## C$_4$Cl$_3$CoGeO$_4$ (space group R3, rhombohedral)
HSE06+D3(BJ) results
remark: without LO-TO splitting
maximum zone-center phonon frequency (no LO-TO splitting): 2230 1/cm